First-principles data

Compound & Space group & Theory & C13 [GPa] & C33 [GPa] & C44 [GPa] & Poisson's ratio (Hill) & Longitudinal sound speed in the polycrystalline material [km s⁻¹] & Isotropic aggregate VS [km s⁻¹] \\
\hline
SrAl₂ZrO₆ & P4/mmm, #123 & GGA-PBEsol & 111.0 & 378.8 & 148.5 & 0.219 & 8.485 & 5.088 \\